Simulation summary

crystal, theory, "Ti-C distance (broken bond, in the product) [Å]", "Ti-C Mayer bond order (broken bond, in the product)", Ti-Si distance (new bond in the product) [Å], Ti-Si Mayer bond order (new bond in the product), Si-C distance (new bond in the product) [Å], Si-C Mayer bond order (new bond in the product)
gas-phase insertion Ti(CH3)2Cp2 + SiH2 → Ti(SiH2CH3)(CH3)Cp2, ωB97X-D3(BJ), 3.79, 0.02, 2.51, 0.81, 1.89, 1.08